DFT results

optB86b-vdW gives the Pt-Pb compound Pt5Pb [#65] (remark: doubtful: it includes the strain energy of another functional's geometry) a heat of formation of 0.00 eV per atom.
PBEsol gives the Mo-W-Rh-Co compound MoWRhCo [#47] (superlattice, 1/1 stacking) a heat of formation of -0.08 eV per atom.